crystal & symmetry & system & functional & remark & isotropic component of the ⁹¹Zr hyperfine tensor [MHz] \\
\hline
HfZrO4 & Pc & C on O's site next to a vacancy of O, polar orthorhombic phase, Hf and Zr in alternate (001) planes, charge +3, spin 1/2, on the O site with 1 Hf and 2 Zr at a mean 2.11 Å and the O site with 2 Hf and 1 Zr at a mean 2.11 Å, about C1 symmetry, nucleus: Zr with 7 O at 2.09 to 2.29 Å, 3.18 Å from the atom with the most spin & hybrid DFT (HSE06) & the isotropic part is numerically unsure by about 3 MHz; the isotropic part lacks core polarization & -22.6 \\